Calculations on an O atom (bonded to 2 Ga and 1 Zn; 3.31 Å from the defect) at an O vacancy holding one H (charge +1; as H on metal; the missing O was bonded to 2 Ga and 1 Zn; nearest metals Ga at 1.5 Å, Ga at 2.1 Å, Zn at 2.3 Å, Ga at 3.3 Å and Ga at 3.4 Å) in amorphous Ga-Zn oxide (Ga:Zn = 1:1) with r2SCAN (remark: such values missed their lab check; a learned potential made the glass) yield a ¹⁷O quadrupole coupling constant (C_Q) of 5.01 MHz and an EFG tensor asymmetry of 0.29.

With r²SCAN with semicore states, we obtain for an O atom (bonded to 2 In and 1 Ga at 1.88 to 2.13 Å) in amorphous In-Ga oxide (In:Ga = 3:1) (defect-free, quenched sample 8) (remark: such values missed their lab check; a learned potential made the glass) a ¹⁷O quadrupole coupling constant (C_Q) of 3.49 MHz.

With HSE06 on r²SCAN geometries, we obtain for an O atom (bonded to 4 Zn; 3.81 Å from the defect) at an O vacancy holding two H (charge 0; as two H on metals; the missing O was bonded to 2 In and 2 Zn; nearest metals Zn at 1.9 Å, In at 2.2 Å, In at 2.5 Å, Zn at 2.7 Å and Zn at 3.6 Å) in a-InZnO (In:Zn = 1:5) (remark: such values missed their lab check; a learned potential made the glass) a ¹⁷O quadrupole coupling constant (C_Q) of 2.74 MHz.

With HSE06 on r²SCAN geometries, we obtain for an O atom (bonded to 2 Ga and 2 Zn; 2.89 Å from the defect) at interstitial H (charge -1; as H on metal; nearest metals Ga at 1.5 Å, Zn at 2.2 Å, Ga at 2.7 Å, Ga at 3.0 Å and Ga at 3.3 Å) in a-GaZnO (Ga:Zn = 5:1) (remark: such values missed their lab check; a learned potential made the glass; usually not the lowest form at this charge; includes a lasting rearrangement of the glass) a ¹⁷O quadrupole coupling constant (C_Q) of 4.93 MHz.